Simulation summary

r2SCAN+rVV10 run on a 5-atom In cluster on Ru(0001), lowest heaped or upright form (remark: the program warned about an electronic state; the heaped form may be barely stable, or a saddle) finished: d_min(In-In) in the cluster = 2.90 Å, shortest interatomic distance to Ru in the surface = 2.61 Å, cluster net charge from Bader analysis = 1.08 e, Hirshfeld-partitioned net spin moment on the supported cluster = 0.0 μ_B, cluster/support interaction energy with the isolated cluster kept at its adsorbed geometry (positive for attraction) = 10.66 eV